WPd3 in I4/mmm (under 5 GPa) was studied in PBEsol+DMFT, where its largest lasting magnetic moment of any d shell in the paramagnetic regime equals 0.023 μB, its largest instantaneous d-shell moment m_inst equals 0.794 μB and its quasiparticle mass renormalisation equals 1.016. Within HSE06, SrCa2Se3 in P-3m1 (in the unit cell of SrCa2S3) is found to have a theoretical bandgap of 2.68 eV. SrRh2B2N in I4/mmm (under 5 GPa) was studied in SevenNet-l3i5 (machine-learned potential), where its lowest ω_opt(Γ) (< 0 if imaginary) equals 113.8 cm-1. ordered In1.5Ga0.5AsBi in Pmm2 was studied in MS-PBEl (remark: doubtful: it includes the strain energy of another functional's geometry), where its E_f equals -0.08 eV per atom. Sc3S in Cmcm was studied in LDA, where its volume equals 18.5 Å³ per atom. Within LDA, Zr2Si in I4/mcm (-0.8% biaxial strain parallel to (001)) is found to have a D(E) averaged from about 0.2 eV below to about 0.2 eV above E_F of 0.537 states/eV per atom. Sn2ZrF8 in C2/m was studied in rVV10, where its lowest ω_opt(Γ) (< 0 if imaginary) equals 61.76 cm-1. ordered In0.8Al0.2P0.2Sb0.8 in R3m was studied in r2SCAN, where its compression modulus equals 48 GPa. RbLiO in P4/nmm was studied in PET-OMat-S (machine-learned potential), where its lowest ω_opt(Γ) (< 0 if imaginary) equals 51.27 cm-1. Within PET-MAD-S 1.6 (machine-learned potential), MgAu2SiSe4 in Pmn21 is found to have a volume of 25.0 Å³ per atom. Within HSE06, PbBiO2F in P21/m (-1.5% uniaxial deformation along [001]) is found to have a theoretical direct gap E_g,dir of 3.425 eV. Within r2SCAN, In2TeS in Pmn21 (-1.2% uniaxial strain along [001]) (remark: doubtful: the k-points may have missed a band edge, or a crossing of bands) is found to have a theoretical bandgap of 1.20 eV. NbAl5 in Cm was studied in r2SCAN, where its mean distance d_avg of the 12 nearest atoms from the Nb site equals 2.836 angstrom. Within PBEsol, ordered AgAlS0.5Se1.5 in C2 is found to have a lowest ω_opt(Γ) (< 0 if imaginary) of 23.45 cm-1. Within r2SCAN, ScAlGe in Cmcm is found to have a theoretical bandgap of 0.00 eV. V2H in C222 was studied in SOGGA, where its lowest ω_opt(Γ) (< 0 if imaginary) equals 203.9 cm-1. Within HSE06, ordered CsCuTe0.25Se0.75 in Cm is found to have a density of 4.041 g/cc, an average nearest-neighbour interatomic distance of 2.768 angstrom, a lattice parameter a of 11.24 angstrom, a lattice constant b of 10.63 angstrom, a lattice parameter c of 8.401 angstrom and a conventional unit-cell parameter β of 109.5 °. Zr4Co4ZnAg in C2/m was studied in PBEsol, where its longitudinal wave velocity of the polycrystalline aggregate equals 5.091 km s⁻¹, its S-wave velocity of the polycrystalline material equals 2.250 km s⁻¹ and its Debye temperature from elastic constants equals 302.6 K. Within PBEsol, Re5Ga in Cmmm (-1.5% biaxial strain parallel to (100)) is found to have a volume of 14.3 Å³ per atom. CaAgMgSi2 in I-4m2 (in the unit cell of CaAgZnSi2) was studied in HSE06, where its theoretical bandgap equals 0.00 eV. vacancy-ordered double perovskite Cs2SnBr6 in Fm-3m was studied in PBEsol, where its lowest ω_opt(Γ) (< 0 if imaginary) equals 30.16 cm-1 and its birefringence (n_e − n_o) equals 0.000. Within OFR2, Pt2AuZn3 in P4/mmm (under 1.5 GPa) is found to have a theoretical bandgap of 0.00 eV. Within HSE12, ScPd2Ga in P4/mmm is found to have a D(E) averaged from about 0.2 eV below to about 0.2 eV above E_F of 0.338 states/eV per atom and a mean Fermi velocity ⟨v_F⟩ of 7.383 10⁵ m/s. Within r2SCAN-L, LaRhNiP2 in I-4m2 is found to have an E_f of -0.99 eV per atom.